Computed values

We ran ωB97M-V/SMD//B3LYP-D4 on H3O⁺-assisted Ge–O cleavage by aqueous HF in GeF3-OSiH3 (a cluster model of oxidized SiGe) (3 further explicit waters, etchant at 1 mol/L, its parts already together, associative path) (remark: this method missed its lab check; rough, as its top isn't a saddle) and found that its ΔG‡ component at 25 °C from the electronic energy in vacuum is -39.3 kJ mol⁻¹, its continuum solvation contribution to the Gibbs energy of activation at 25 °C is 19.6 kJ mol⁻¹, its zero-point component ΔE_ZPE of the Gibbs activation energy at 25 °C is 8.7 kJ mol⁻¹, its thermal contribution to the activation enthalpy (excluding zero-point energy) at 25 °C is 2.7 kJ mol⁻¹ and its entropy correction (-TΔS) to the Gibbs activation energy at 25 °C is 50.3 kJ mol⁻¹. When the aqueous cleavage of the Sn-O bond of Sn(OH)3-OSn(OH)3 (a cluster model of SnO2) by acetic acid (3 further explicit waters, etchant at 1 mol/L, a path on which the metal first binds the new group) is calculated with ωB97M-V/SMD//B3LYP-D4 (remark: this method missed its lab check; the metal has fewer neighbors than in many solids, so may react far more easily than its film; the metal may hold too few waters; ωB97M-V's barriers on metals are below measured ones; forms with a further bridge, which can be much lower, were left out), the ΔG‡ component at 25 °C from the electronic energy in vacuum is 4.9 kJ mol⁻¹, the continuum solvation contribution to the Gibbs energy of activation at 25 °C is 44.3 kJ mol⁻¹, the zero-point component ΔE_ZPE of the Gibbs activation energy at 25 °C is -2.0 kJ mol⁻¹, the thermal contribution to the activation enthalpy (excluding zero-point energy) at 25 °C is -2.0 kJ mol⁻¹ and the entropy correction (-TΔS) to the Gibbs activation energy at 25 °C is 4.1 kJ mol⁻¹. We ran ωB97M-V/SMD//B3LYP-D4 on the aqueous cleavage of the Hf-O bond of Hf(OH)3-OAl(OH)2(H2O) (a cluster model of doped or mixed HfO2) by H3PO4 (3 further explicit waters, etchant at 1 mol/L, a path on which the metal first binds the new group) (remark: this method missed its lab check; the metal has fewer neighbors than in many solids, so may react far more easily than its film; the metal may hold too few waters; ωB97M-V's barriers on metals are below measured ones; forms with a further bridge, which can be much lower, were left out) and found that its ΔG‡ component at 25 °C from the electronic energy in vacuum is 122.1 kJ mol⁻¹, its continuum solvation contribution to the Gibbs energy of activation at 25 °C is -48.0 kJ mol⁻¹, its zero-point component ΔE_ZPE of the Gibbs activation energy at 25 °C is -8.1 kJ mol⁻¹, its thermal contribution to the activation enthalpy (excluding zero-point energy) at 25 °C is -2.3 kJ mol⁻¹ and its entropy correction (-TΔS) to the Gibbs activation energy at 25 °C is 2.5 kJ mol⁻¹. We ran ωB97M-V/SMD//B3LYP-D4 on the oxidation of the Si–Si bond in the silicon cluster model Si(SiH3)(OH)F-SiH3 by HO2⁻ in aqueous solution (3 further explicit waters, etchant at 1 mol/L, multistep oxidation) (remark: this method missed its lab check) and found that its ΔG‡ component at 25 °C from the electronic energy in vacuum is 34.7 kJ mol⁻¹, its continuum solvation contribution to the Gibbs energy of activation at 25 °C is 9.3 kJ mol⁻¹, its zero-point component ΔE_ZPE of the Gibbs activation energy at 25 °C is -9.9 kJ mol⁻¹, its thermal contribution to the activation enthalpy (excluding zero-point energy) at 25 °C is -4.9 kJ mol⁻¹ and its entropy correction (-TΔS) to the Gibbs activation energy at 25 °C is 12.1 kJ mol⁻¹. When the cleavage of the Si–Ge bond by aqueous OH⁻ in the SiHF2-GeH3 cluster model of SiGe (3 further explicit waters, etchant at 1 mol/L, associative path) is calculated with ωB97M-V/SMD//B3LYP-D4 (remark: this method missed its lab check; rough, as its top isn't a saddle; ωB97M-V's barriers for Ge and SiGe are far above those from measured etch rates), the ΔG‡ component at 25 °C from the electronic energy in vacuum is -60.0 kJ mol⁻¹, the continuum solvation contribution to the Gibbs energy of activation at 25 °C is 35.3 kJ mol⁻¹, the zero-point component ΔE_ZPE of the Gibbs activation energy at 25 °C is 7.2 kJ mol⁻¹, the thermal contribution to the activation enthalpy (excluding zero-point energy) at 25 °C is -1.5 kJ mol⁻¹ and the entropy correction (-TΔS) to the Gibbs activation energy at 25 °C is 56.4 kJ mol⁻¹. We ran ωB97M-V/SMD//B3LYP-D4 on the aqueous cleavage of the Si-O bond of Si(OH)3-OGe(OH)3 (a cluster model of SiGe's oxide) by F⁻ (3 further explicit waters, etchant at 1 mol/L, associative path) (remark: this method missed its lab check) and found that its ΔG‡ component at 25 °C from the electronic energy in vacuum is -115.3 kJ mol⁻¹, its continuum solvation contribution to the Gibbs energy of activation at 25 °C is 78.3 kJ mol⁻¹, its zero-point component ΔE_ZPE of the Gibbs activation energy at 25 °C is 19.3 kJ mol⁻¹, its thermal contribution to the activation enthalpy (excluding zero-point energy) at 25 °C is -9.1 kJ mol⁻¹ and its entropy correction (-TΔS) to the Gibbs activation energy at 25 °C is 77.3 kJ mol⁻¹. We ran ωB97M-V/SMD//B3LYP-D4 on the aqueous cleavage of the As-O bond of As(OH)2-OAs(OH)2 (a cluster model of the native oxide of a III-V compound of As) by HF with H3O⁺ (3 further explicit waters, etchant at 1 mol/L, its parts already together, direct path with no adduct) (remark: this method missed its lab check) and found that its ΔG‡ component at 25 °C from the electronic energy in vacuum is -53.2 kJ mol⁻¹, its continuum solvation contribution to the Gibbs energy of activation at 25 °C is 46.9 kJ mol⁻¹, its zero-point component ΔE_ZPE of the Gibbs activation energy at 25 °C is 4.4 kJ mol⁻¹, its thermal contribution to the activation enthalpy (excluding zero-point energy) at 25 °C is 2.1 kJ mol⁻¹ and its entropy correction (-TΔS) to the Gibbs activation energy at 25 °C is 51.1 kJ mol⁻¹. We ran ωB97M-V/SMD//B3LYP-D4 on the breaking of the silicon–oxygen bond of Si(OSiH3)(OH)2-OSiH3, a cluster mimicking SiO2, by the F⁻ anion with the NH4⁺ cation in water (3 further explicit waters, etchant at 1 mol/L, its parts already together, associative path) (remark: this method missed its lab check) and found that its ΔG‡ component at 25 °C from the electronic energy in vacuum is -49.8 kJ mol⁻¹, its continuum solvation contribution to the Gibbs energy of activation at 25 °C is 34.7 kJ mol⁻¹, its zero-point component ΔE_ZPE of the Gibbs activation energy at 25 °C is 15.7 kJ mol⁻¹, its thermal contribution to the activation enthalpy (excluding zero-point energy) at 25 °C is -5.2 kJ mol⁻¹ and its entropy correction (-TΔS) to the Gibbs activation energy at 25 °C is 69.0 kJ mol⁻¹. We ran ωB97M-V/SMD//B3LYP-D4 on oxidative attack of HO2⁻ on the Ge–H bond of the germanium model cluster Ge(GeH3)3-H in water (3 further explicit waters, etchant at 1 mol/L, one-step oxidation) (remark: this method missed its lab check; probably too high, as this functional overestimates saddles with a long O-O bond; ωB97M-V's barriers for Ge and SiGe are far above those from measured etch rates) and found that its ΔG‡ component at 25 °C from the electronic energy in vacuum is 42.7 kJ mol⁻¹, its continuum solvation contribution to the Gibbs energy of activation at 25 °C is 39.6 kJ mol⁻¹, its zero-point component ΔE_ZPE of the Gibbs activation energy at 25 °C is -4.7 kJ mol⁻¹, its thermal contribution to the activation enthalpy (excluding zero-point energy) at 25 °C is 3.6 kJ mol⁻¹ and its entropy correction (-TΔS) to the Gibbs activation energy at 25 °C is 46.5 kJ mol⁻¹. We ran ωB97M-V/SMD//B3LYP-D4 on Si–H bond rupture in aqueous medium with F⁻ as the etching species (SiGe represented by the cluster Si(GeH3)2(OH)–H) (3 further explicit waters, etchant at 1 mol/L, associative path) (remark: this method missed its lab check; rough, as its top isn't a saddle) and found that its ΔG‡ component at 25 °C from the electronic energy in vacuum is -35.7 kJ mol⁻¹, its continuum solvation contribution to the Gibbs energy of activation at 25 °C is 64.0 kJ mol⁻¹, its zero-point component ΔE_ZPE of the Gibbs activation energy at 25 °C is -1.2 kJ mol⁻¹, its thermal contribution to the activation enthalpy (excluding zero-point energy) at 25 °C is -3.9 kJ mol⁻¹ and its entropy correction (-TΔS) to the Gibbs activation energy at 25 °C is 64.8 kJ mol⁻¹. When the aqueous cleavage of the Si-O bond of Si(C2H5)(OH)2-OSiH3 (a cluster model of a low-k film or a silane's monolayer) by acid hydrolysis with H3O⁺ (3 further explicit waters, etchant at 1 mol/L, associative path) is calculated with ωB97M-V/SMD//B3LYP-D4 (remark: this method missed its lab check; probably too high, as the hydronium must stay beside the bond), the ΔG‡ component at 25 °C from the electronic energy in vacuum is -9.2 kJ mol⁻¹, the continuum solvation contribution to the Gibbs energy of activation at 25 °C is 35.2 kJ mol⁻¹, the zero-point component ΔE_ZPE of the Gibbs activation energy at 25 °C is 5.6 kJ mol⁻¹, the thermal contribution to the activation enthalpy (excluding zero-point energy) at 25 °C is -4.9 kJ mol⁻¹ and the entropy correction (-TΔS) to the Gibbs activation energy at 25 °C is 64.3 kJ mol⁻¹. We ran ωB97M-V/SMD//B3LYP-D4 on Si-Si bond oxidation by H2O2 in water (silicon cluster model Si(OH)3-SiH3) (1 further explicit water, etchant at 1 mol/L, multistep oxidation) (remark: this method missed its lab check) and found that its ΔG‡ component at 25 °C from the electronic energy in vacuum is 46.3 kJ mol⁻¹, its continuum solvation contribution to the Gibbs energy of activation at 25 °C is 1.4 kJ mol⁻¹, its zero-point component ΔE_ZPE of the Gibbs activation energy at 25 °C is 5.7 kJ mol⁻¹, its thermal contribution to the activation enthalpy (excluding zero-point energy) at 25 °C is -5.8 kJ mol⁻¹ and its entropy correction (-TΔS) to the Gibbs activation energy at 25 °C is 60.1 kJ mol⁻¹. We ran ωB97M-V/SMD//B3LYP-D4 on Si–N bond cleavage by aqueous OH⁻ in the silicon nitride cluster model Si(NH2)F2-NHSiH3 (3 further explicit waters, etchant at 1 mol/L, associative path) (remark: this method missed its lab check; ωB97M-V's Si-N barriers are far below those from measured etch rates) and found that its ΔG‡ component at 25 °C from the electronic energy in vacuum is 93.3 kJ mol⁻¹, its continuum solvation contribution to the Gibbs energy of activation at 25 °C is -25.5 kJ mol⁻¹, its zero-point component ΔE_ZPE of the Gibbs activation energy at 25 °C is -14.4 kJ mol⁻¹, its thermal contribution to the activation enthalpy (excluding zero-point energy) at 25 °C is -0.4 kJ mol⁻¹ and its entropy correction (-TΔS) to the Gibbs activation energy at 25 °C is -0.9 kJ mol⁻¹. When the aqueous cleavage of the Ge-Si bond of GeH2(OH)-SiH3 (a cluster model of SiGe) by HF2⁻ (3 further explicit waters, etchant at 1 mol/L, direct path with no adduct) is calculated with ωB97M-V/SMD//B3LYP-D4 (remark: this method missed its lab check; ωB97M-V's barriers for Ge and SiGe are far above those from measured etch rates), the ΔG‡ component at 25 °C from the electronic energy in vacuum is 8.7 kJ mol⁻¹, the continuum solvation contribution to the Gibbs energy of activation at 25 °C is 81.0 kJ mol⁻¹, the zero-point component ΔE_ZPE of the Gibbs activation energy at 25 °C is 4.1 kJ mol⁻¹, the thermal contribution to the activation enthalpy (excluding zero-point energy) at 25 °C is -0.1 kJ mol⁻¹ and the entropy correction (-TΔS) to the Gibbs activation energy at 25 °C is 51.2 kJ mol⁻¹. When Si–N bond cleavage in Si(NH2)F2-N(SiH3)2 (silicon nitride cluster model) via acid hydrolysis with aqueous H3O⁺ (3 further explicit waters, etchant at 1 mol/L, associative path) is calculated with ωB97M-V/SMD//B3LYP-D4 (remark: this method missed its lab check; ωB97M-V's Si-N barriers are far below those from measured etch rates), the ΔG‡ component at 25 °C from the electronic energy in vacuum is -71.0 kJ mol⁻¹, the continuum solvation contribution to the Gibbs energy of activation at 25 °C is 33.9 kJ mol⁻¹, the zero-point component ΔE_ZPE of the Gibbs activation energy at 25 °C is 15.3 kJ mol⁻¹, the thermal contribution to the activation enthalpy (excluding zero-point energy) at 25 °C is -2.6 kJ mol⁻¹ and the entropy correction (-TΔS) to the Gibbs activation energy at 25 °C is 60.4 kJ mol⁻¹. When the aqueous cleavage of the Ge-Si bond of GeF3-SiH3 (a cluster model of SiGe) by F⁻ (3 further explicit waters, etchant at 1 mol/L, associative path) is calculated with ωB97M-V/SMD//B3LYP-D4 (remark: this method missed its lab check; ωB97M-V's barriers for Ge and SiGe are far above those from measured etch rates), the ΔG‡ component at 25 °C from the electronic energy in vacuum is 173.5 kJ mol⁻¹, the continuum solvation contribution to the Gibbs energy of activation at 25 °C is -10.4 kJ mol⁻¹, the zero-point component ΔE_ZPE of the Gibbs activation energy at 25 °C is -10.7 kJ mol⁻¹, the thermal contribution to the activation enthalpy (excluding zero-point energy) at 25 °C is -5.9 kJ mol⁻¹ and the entropy correction (-TΔS) to the Gibbs activation energy at 25 °C is 13.5 kJ mol⁻¹.